SrMg2WN4 in Pmn2_1, neutral N-site vacancy (3-fold site), calculated in a cell of 32 atoms; r2SCAN0; net spin magnetic moment per cell 1 μ_B; maximum site-projected spin moment 0.228 μ_B
ordered Mg0.25Cd0.75S0.75Se0.25 in P3m1, neutral Cd-site vacancy (site 3 of 3), calculated in a cell of 32 atoms; TASK (remark: doubtful); net spin magnetic moment per cell 0.111 μ_B; maximum site-projected spin moment 0.036 μ_B
KTl in Cmce, neutral K-site vacancy (next to 6 K and 4 Tl), calculated in a cell of 24 atoms; ωB97X; net spin magnetic moment per cell 1 μ_B; maximum site-projected spin moment 0.069 μ_B
Eu2O2S in P-3m1, neutral S-site vacancy, calculated in a cell of 30 atoms; HSE06 hybrid DFT; net spin magnetic moment per cell 74 μ_B; maximum site-projected spin moment 6.139 μ_B
ordered In0.25Ga0.75P0.75Sb0.25 in P3m1, substitutional Mg impurity at the Ga site (next to 1 P and 3 Sb), 1 in every 12 substituted; HSE12s (remark: doubtful); net spin magnetic moment per cell 0.000 μ_B; maximum site-projected spin moment 0.000 μ_B
Al4PAsSb2 in P3m1, neutral P vacancy, 32-atom cell; MVS (remark: doubtful: the moment doesn't fit the electron count, so bands are partly filled on this k-mesh); net spin magnetic moment per cell 0.790 μ_B; maximum site-projected spin moment 0.062 μ_B
CaV2O5 in P2_1/m, substitutional P impurity at the O site (next to 3 V), 1 in every 20 substituted; r2SCAN meta-GGA; net spin magnetic moment per cell 1 μ_B; maximum site-projected spin moment 0.771 μ_B
K7TaAs4 in Pmn2_1, neutral K-site vacancy (16-fold site), calculated in a cell of 24 atoms; r2SCAN+rVV10; net spin magnetic moment per cell 0.993 μ_B; maximum site-projected spin moment 0.177 μ_B
FeSi2 in Cmce, Nb substituting for Fe (site 2 of 2), 1 in 16; DFT (PBEsol); net spin magnetic moment per cell 0.998 μ_B; maximum site-projected spin moment 0.317 μ_B
In3Al4As4Sb3 in Cm, neutral In on the Sb site (site 1 of 3), calculated in a cell of 42 atoms; r2SCAN+D4 (remark: doubtful: the moment doesn't fit the electron count, so bands are partly filled on this k-mesh); net spin magnetic moment per cell 1.111 μ_B; maximum site-projected spin moment 0.152 μ_B
Na5NpO6 in C2/m, neutral Na-site vacancy (site 2 of 3), calculated in a cell of 36 atoms; r2SCAN meta-GGA; net spin magnetic moment per cell 1 μ_B; maximum site-projected spin moment 0.115 μ_B
Cs2RbAlCl6 in Fm-3m, neutral native Cl interstitial, calculated in a cell of 30 atoms; r2SCAN+rVV10; net spin magnetic moment per cell 1 μ_B; maximum site-projected spin moment 0.541 μ_B
HgC4N2H4Br2 in C2/m, neutral H vacancy, 26-atom cell; rVV10; net spin magnetic moment per cell 1 μ_B; maximum site-projected spin moment 0.277 μ_B
CoNi2CuAl4 in P4mm, neutral Ni on the Al site (next to 6 Al, 4 Cu and 4 Ni), calculated in a cell of 32 atoms; vdW-DF2 (remark: doubtful); net spin magnetic moment per cell 1.642 μ_B
ordered BaZr0.5Ti0.5N2 in P4mm, substitutional O impurity at the N site (next to 1 Zr), 1 in every 16 substituted; r2SCAN+rVV10 (remark: doubtful); net spin magnetic moment per cell 0.456 μ_B; maximum site-projected spin moment 0.072 μ_B
Cs2US4 in I4/mmm, substitutional Nb impurity at the U site, 1 in every 5 substituted; M05 (remark: doubtful); net spin magnetic moment per cell 1 μ_B